DFT (LDA) predicts that the point defect Ni_Pd in cubic Pd6Cu2B (Fm-3m) (sublattice concentration 1/24) (remark: doubtful) has a DOS within ~0.4 eV of E_F of 0.665 states/eV per atom.